Calculated properties

DFT (r2SCAN) predicts that NbCu in P63/mmc has a Drude plasma energy (mean over directions) of 2.796 eV, a Drude plasma energy (in the basal plane) of 2.842 eV, a Drude plasma energy (along c) of 2.701 eV, a resistivity times mean free path, ρλ (mean over directions) of 26.26 10⁻¹⁶ Ω m², a resistivity times mean free path, ρλ (in the basal plane) of 25.60 10⁻¹⁶ Ω m² and a resistivity times mean free path, ρλ (along c) of 27.69 10⁻¹⁶ Ω m².
DFT (PBEsol) predicts that cubic scandium monophosphide in Fm-3m (in the ScAs lattice) has a Drude plasma energy (mean over directions) of 2.815 eV, a resistivity times mean free path, ρλ (mean over directions) of 42.71 10⁻¹⁶ Ω m², a Poisson's ratio (Hill average) of 0.198, a longitudinal speed of sound in a polycrystal of 6.761 km/s, a transverse speed of sound in a polycrystal of 4.150 km/s and an elastic Debye temperature of 504.1 K.